Calculated properties

Q: What does TASK give for Ba<sub>2</sub>SbAsO<sub>6</sub> (Cm, #8)?
A: The median of the energy distribution of optical transitions is 8.285 eV.

Task: estimate the HSE06+BSE result for silver gold chloride (AgAuCl<sub>4</sub>) (C2/m, #12).
Answer: median of the energy distribution of optical transitions 5.538 eV